Computed values

clean Si(001)-(2×1), reaction SiH2Br2(g) → SiH2Br* + Br* (dissociative adsorption; the two halves go to the two atoms of one dimer) at whichever two nearby dimer atoms give the lowest path (bare Si and bare Si), lateral cell area of 2.36 nm² | r²SCAN+rVV10 | Si-Si bond length of the newly formed bond in the product: 2.34 angstrom | d_Br-Si (new bond, final state): 2.25 angstrom